formula & symmetry & system & theory & remark & result \\
\hline
RbLu7Ga6Si2O24 & C2 & - & r2SCANh & - & magnetic moment per atom 0.00 μB per atom \\
Sc3HfIr8Al4 & Pm-3m, #221 & - & DFT-r2SCAN & - & direction-averaged CLTE at room temperature (full QHA with r2SCAN) 7.8 ppm/K; fraction of the positive contribution to thermal expansion canceled by modes with negative Grüneisen parameters at room temperature (r2SCAN) 0.00 %; CTE-mismatch stress per kelvin on a Si substrate (r2SCAN CTE) 1.10 MPa/K \\
Ti6Ni17Si7 & Fm-3m, #225 & - & DFT-r2SCAN & - & volume 11.6 Å3/atom \\
Ti3W4C7 & R-3m & - & DFT-r2SCAN & - & magnetic moment per atom 0.00 μB per atom \\
inverse spinel magnesium orthostannate & Imma, #74 & - & Boltzmann equation in r2SCAN & - & relative coherence contribution to the lattice thermal conductivity at room temperature (BTE, r2SCAN) 1.57 %; r2SCAN Boltzmann-transport lattice thermal conductivity anisotropy (highest/lowest direction) at room temperature 1.40; smallest principal value of the lattice thermal conductivity tensor at room temperature from the Boltzmann transport equation with r²SCAN 20.75 W m⁻¹ K⁻¹; mean phonon Γ/ω at room temperature (r2SCAN BTE) 0.85 %; direction-averaged lattice contribution to the thermal conductivity at room temperature from Boltzmann transport theory at the r2SCAN level 23.83 W m⁻¹ K⁻¹; r²SCAN κl,avg at room temperature and grain size d = 20 nm 6 W m⁻¹ K⁻¹ \\
Ca3YCuSi7 & P-6m2, #187 & - & DFT-r2SCAN & - & bulk elastic modulus 76 GPa \\
Li2C2O4 & P21/c & gap: HSE06, wavelength: 589, thickness: 500 & r2SCAN with independent particles and HSE06's gap, where absorption reaches 1 per μm & by direct transitions alone, 0.20 eV above the indirect gap & photon energy at which the absorption coefficient reaches 1 μm⁻¹ 5.30 eV \\
RbTlIn2Se4 & P4/nbm, #125 & - & r2SCAN+rVV10 & - & formation enthalpy -0.89 eV/atom \\
ScAl3(BO3)4 & R32, #155 & - & HSE06 with spin-orbit coupling & - & offset of the lowest direct bandgap above the fundamental bandgap (HSE06 hybrid functional with spin–orbit interaction) 0.03 eV; decrease in the HSE06 bandgap on including SOC 0.01 eV \\
MgMoO4 (magnesium molybdate) & F-43m, #216 & - & DD-r2SCANH with spin-orbit coupling & - & excess of the smallest direct bandgap over the fundamental bandgap at the DD-r2SCANH level 0.22 eV \\
LiSbO3 (lithium metaantimonate) & Pnna, #52 & - & DFT-HSE06 & - & theoretical VBM–CBM gap 4.28 eV \\
KAlO2 & Pna21 & - & r2SCAN+rVV10 & - & shear modulus 35 GPa; elastic modulus 91 GPa \\